{"formula": "NbGeO4", "sg": "Cmmm", "case": "+2% biaxial strain parallel to (001)", "xc": "LDA", "electronic density of states near the Fermi level (within about 0.2 eV) [states/eV per atom]": 0.270}